{"formula": "amorphous In-Zn oxide (In:Zn = 1:1)", "case": "O atom (neighbours Zn at 1.94 Å (which has 4 O), Zn at 2.04 Å (4 O), In at 2.17 Å (6 O), In at 2.45 Å (4 O); 3.85 Å from the defect) at an O vacancy (charge 0; the missing O was bonded to 1 In and 2 Zn; nearest metals Zn at 1.7 Å, In at 1.8 Å, Zn at 2.3 Å, Zn at 3.4 Å and Zn at 3.5 Å)", "xc": "r²SCAN ΔSCF", "remark": "not checked against measurements; a learned potential made the glass; the structure isn't a minimum in HSE06", "core-level O 1s binding-energy shift (relative to its element's mean in the defect-free film) [eV]": -0.41}
{"formula": "amorphous In-Ga-Zn oxide (In:Ga:Zn = 1:4:1)", "case": "O atom (neighbours Ga at 1.82 Å (which has 4 O), Ga at 1.85 Å (4 O), Zn at 2.02 Å (5 O)), defect-free, quenched sample 6", "xc": "HSE06 ΔSCF on r²SCAN geometries", "remark": "not checked against measurements; a learned potential made the glass", "core-level O 1s binding-energy shift (relative to its element's mean in the defect-free film) [eV]": -0.30}
{"formula": "hexagonal La2O3", "sg": "P-3m1", "case": "Y on La's site next to interstitial O, charge +2, on the O site with 4 La at 2.37 to 2.45 Å, atom: O with 1 O at 1.47 Å, 1 Y at 2.33 Å and 3 La at 2.48 to 3.21 Å, part of the defect", "xc": "r²SCAN ΔSCF", "remark": "such values missed their lab check", "core-level O 1s binding-energy shift (relative to the mean over O's sites in the perfect crystal) [eV]": 3.15, "initial-state part of the O 1s shift (relative to the mean over O's sites in the perfect crystal) [eV]": 2.70, "final-state (screening) part of the O 1s shift (relative to the mean over O's sites in the perfect crystal) [eV]": 0.45}
{"formula": "bare a-Al2O3", "case": "O atom (bonded to C, and to Al of the surface) of intact adsorbed acetic acid, adsorbate coverage of 0.90 per nm²", "xc": "PBEsol ΔSCF on r²SCAN+rVV10 geometries", "remark": "not checked against measurements; one small patch, and a learned potential made the glass; at best metastable, as a reacted form is lower", "core-level O 1s binding-energy shift (relative to O bonded to C in gaseous AcOH) [eV]": 1.10}